First-principles data

Sr3Sc2TiO9 in P-3m1 / SCAN+rVV10 (remark: doubtful: it includes the strain energy of another functional's geometry) / enthalpy of formation: -3.30 eV per atom
tetragonal intermetallic SnPtNi₆ in P4/mmm / SOGGA (remark: doubtful: it includes the strain energy of another functional's geometry) / enthalpy of formation: -0.15 eV per atom
monoclinic BaAgBr₆ (barium silver bromide) in C2/m / HSE06 (remark: doubtful: it includes the strain energy of another functional's geometry) / enthalpy of formation: -0.90 eV per atom
orthorhombic Ge1 Li2 O3 in Cmc2₁ / PBEsol+D3(BJ) (remark: doubtful: it includes the strain energy of another functional's geometry) / enthalpy of formation: -2.04 eV per atom
tetragonal Al2 Co2 Cu1 Hf1 Ir2 in P4̄m2 / SOGGA (remark: doubtful: it includes the strain energy of another functional's geometry) / enthalpy of formation: -0.54 eV per atom
BaScAuSe3 in P21/m / PET-OMAD-S (machine-learned potential) / enthalpy of formation: -1.41 eV per atom
Fe2P-type Pd₂Si / HSE06 (remark: doubtful: it includes the strain energy of another functional's geometry) / enthalpy of formation: -0.87 eV per atom [experiment: formation enthalpy -240.2 kJ/mol]
A15 Nb₃Ge in Pm3̄n / optB88-vdW / enthalpy of formation: -0.26 eV per atom
rhombohedral Ta₂V₂C₃ (tantalum vanadium carbide) in R3m / revTPSS (remark: doubtful: it includes the strain energy of another functional's geometry) / enthalpy of formation: -0.56 eV per atom
monoclinic intermetallic Mg₂Sc₂Pd₃Pt₉ in Cm, Cm-ordered, unlike-pair fraction 33% / BEEF-vdW (remark: doubtful: it includes the strain energy of another functional's geometry) / enthalpy of formation: -0.74 eV per atom
tetragonal Pb3 Se2 Sn1 Te2 in P4/mmm / mBEEF (remark: doubtful: it includes the strain energy of another functional's geometry) / enthalpy of formation: -0.40 eV per atom
MnAu6Zn in C2/m / LDA (remark: doubtful: it includes the strain energy of another functional's geometry) / enthalpy of formation: -0.02 eV per atom
trigonal Hf1 S2 Se2 V1 in P3̄m1 / r²SCAN (remark: doubtful: it includes the strain energy of another functional's geometry) / enthalpy of formation: -1.30 eV per atom
LuIn3C3 in P63/mmc / SG4 / enthalpy of formation: 0.52 eV per atom
orthorhombic intermetallic Ti₂NiAl₃ in Cmmm / RPA@r2SCAN / enthalpy of formation: -0.44 eV per atom
trigonal S7 Sn3 Ta1 Te1 in P3m1 / r2SCAN+D3(BJ) / enthalpy of formation: -0.43 eV per atom